First-principles data

compound & symmetry & case & method & surface energy [J m-2] \\
\hline
HfZr$_{2}$N & Cmc2$_{1}$, No. 36 & (100)-oriented surface, 4.8 Å film & r²SCAN & 2.14 \\